Calculated properties

We ran r²SCAN+rVV10 on a Cl atom (bonded to B, and to 2 Hf of the surface; one of 2 alike) of intact adsorbed BCl3 on bare monoclinic HfO2(001) (coverage 0.95 per nm²) (remark: the surface is metastable, as it has a lower form; at best metastable, as a reacted form is lower; a bond of the surface opens) and found that its interatomic distance between bonded Cl and B atoms is 1.97 Å, its shortest Cl–Hf_surf bond distance is 2.72 Å, its Cl-Hf bond length to surface (max) is 3.09 Å and its height above the topmost non-hydrogen atom of the adsorbate-free surface is 1.2 Å.